Task: estimate the OFR2 result for Ti₂TaHfN₄ in Pmm2 (cell parameters taken from HfZrTi₂N₄).
Answer: N(E) within ~0.2 eV of EF 0.420 states/eV per atom

Task: estimate the DFT (LDA) result for ZrSnS₃Se in Cm.
Answer: N(E) within ~0.2 eV of EF 0.174 states/eV per atom